trigonal ordered ZnSe0.5Te0.5 (No. 156)
functional: PET-OMat-S (machine-learned potential)
remark: without LO-TO splitting
highest-frequency Γ mode without LO–TO splitting: 197 cm^-1